DFT (r2SCAN) predicts that VCr3Al5 [Imm2, #44] (remark: doubtful: the cell and its end members may not have kept one structure) has a ΔH_mix relative to V4Al5 (I4/mmm) and Cr4Al5 (I4/mmm) of -49.20 meV/atom.